Calculated properties

When a neutral As atom on C's site in clean diamond(001)-2×1 (1.01 nm² cell) is calculated with RPBE//r2SCAN+rVV10 (remark: r2SCAN+rVV10 missed its lab check; a carrier lies partly on the slab's underside; its electronic state is in doubt; the reference's carrier lies at the surface, so it depends on that one's depth), the second-layer (first subsurface layer) segregation energy, referenced to the ninth layer, negative if favourable is -4.04 eV, the layer-9-to-layer-3 segregation energy, inter-row position, negative values favour segregation is -3.16 eV, the layer-9-to-layer-4 segregation energy, inter-row position, negative values favour segregation is -2.24 eV, the E_seg, 9th → 4th layer, under a dimer row (negative if favorable) is 0.30 eV and the segregation energy from the ninth to the sixth atomic layer, negative if favourable is -0.41 eV.